{"formula": "Ruddlesden-Popper strontium orthostannate", "sg": "I4/mmm", "case": "-0.8% biaxial strain in the (110) plane", "xc": "r2SCAN", "energy difference ΔE with respect to the unstrained lattice [meV atom⁻¹]": 1.661, "mean in-plane stress (negative in compression) [GPa]": -2.019}